Calculated properties

* Ta4PtZn2 (P6/mmm), (11-21) surface: r2SCAN meta-GGA E_surf 2.53 J/m2
* S5 Sc3 Tl1(100) slab (C2/m): the study of adsorption in HSE06 (starting from r²SCAN+rVV10's structures) ΔE_ads(CO) at the HSE06 level -0.54 eV
* cinnabar mercuric telluride: r²SCAN+rVV10 G 14 GPa, Young modulus 36 GPa [measured: HgTe (F-43m): shear modulus = 14.6 GPa (290 K, Hill average from single-crystal stiffnesses), Young's modulus = 39.4 GPa (290 K, Hill average from single-crystal stiffnesses)]
* Hf3 Sc5 (P-6m2): GGA-PBEsol G 45 GPa, Young modulus 114 GPa
* Bi2 Ni1 O4 (P4/ncc): r²SCAN+rVV10 volumetric mass density 8.99 g cm⁻³, energy relative to competing phases 17 meV atom⁻¹, cohesive energy of the solid 4.35 eV atom⁻¹
* Cu1 Gd3 O6 (P-1): HSE06 hybrid DFT calculated min. direct gap 2.55 eV, volumetric mass density 7.82 g cm⁻³, energy relative to competing phases 41 meV atom⁻¹
* Co2 Fe1 Ga4(101) slab (I4/mmm): r2SCAN meta-GGA E_surf 1.42 J/m2
* Ba8Sb2Te2S3 (C2/m), (100) surface: r²SCAN+rVV10 E_surf 0.38 J/m2
* Rh2SbTe (P-6m2): r²SCAN+rVV10 bulk modulus B 151 GPa
* Sc4Os7Ge6 (Im-3m): r2SCAN meta-GGA G 92 GPa, Young modulus 239 GPa
* Na3BeZn2P3 (Cmcm): HSE06 hybrid DFT calculated band gap 2.15 eV
* Sc2Nb3Si4 (P41212): r2SCAN meta-GGA G 105 GPa, Young modulus 257 GPa
* actinium(III) sulfide (Pnma): HSE06 hybrid DFT calculated band gap 1.98 eV
* Lu1 Os1 Re3 Ta3(01-12) slab (R-3m): r2SCAN meta-GGA E_surf 2.98 J/m2
* Sc2Cr3O12 (Fmm2), element: O, hole: whole: r²SCAN, with a whole hole first inflection point of the O K-edge with a full core hole 529.3 eV, position of the lowest-energy peak in the oxygen K-edge X-ray absorption spectrum calculated with a full 1s core hole 529.8 eV, full-core-hole (FCH) O 1s photoabsorption cross section at the lowest-energy peak 0.947 Mb, photon energy of the most intense O 1s NEXAFS resonance with a full core hole 531.3 eV
* Ba2 Hf1 O4 (I4/mmm): r²SCAN+rVV10 calculated band gap 3.76 eV
* Ni2 Sb1 Ti1 (Fm-3m): r2SCAN meta-GGA heat of formation -0.36 eV atom⁻¹
* Li2 O6 Pb1 Te1 (R-3): r²SCAN+rVV10 heat of formation -1.50 eV atom⁻¹
* sodium bismuth sulfide (P4_12_12): r2SCAN meta-GGA V/N 24.2 Å3/atom
* Au2 S2 Sr1 (I4_1/amd): r²SCAN+rVV10 V/N 23.7 Å3/atom
* Nb7Mo4ReO32 (P1): HSE06 hybrid DFT calculated band gap 1.13 eV
* Cs1 O2 Sc1 (R-3m): r2SCAN meta-GGA heat of formation -2.80 eV atom⁻¹
* Be12 Mo1(100) slab (I4/mmm): r2SCAN meta-GGA E_surf 2.47 J/m2
* Lu2SCl4 (C2/c): r²SCAN+U, at the ground state's structure Ce(III) 5d level depth below EC (est.) 0.79 eV